{"compound": "α-cristobalite SiO2(101) with 4.9 single silanols per nm²", "system": "reaction O-W(NtBu)2(NMe2)* + H2O2 → O-W(NtBu)2(OOH)* + HNMe2 (co-reactant's ligand exchange; following O-H* + W(NtBu)2(NMe2)2 → O-W(NtBu)2(NMe2)* + HNMe2; the grafted W is bonded to one O of the surface), 1.63 nm² cell", "method": "r2SCAN+rVV10", "saddle-point distance R(W···O) of the bond formed in the reaction [angstrom]": 2.41, "saddle-point distance R(H···O) of the bond formed in the reaction [angstrom]": 1.51, "saddle-point distance R(H···N) of the bond formed in the reaction [angstrom]": 1.34, "transition-state O-H bond length, shorter of the two bonds broken [angstrom]": 1.02, "transition-state O-H bond length, longer of the two bonds broken [angstrom]": 1.18, "TS bond length of the scissile W-N bond [angstrom]": 2.09}